{"formula": "MgSnSi2O6", "case": "neutral O vacancy (next to 1 Mg and 2 Si) in a sheet, simulation box of 30 atoms", "xc": "r²SCAN", "theoretical max. energy gap near E_F [eV]": 2.555, "theoretical energy of the lowest unoccupied state relative to the highest occupied state [eV]": 2.555}
{"formula": "K2BC3N3", "sg": "#43", "case": "P atom occupying a N lattice site (5-fold site), 1 in every 12 substituted", "xc": "B3LYP", "remark": "doubtful", "theoretical max. energy gap near E_F [eV]": 2.537}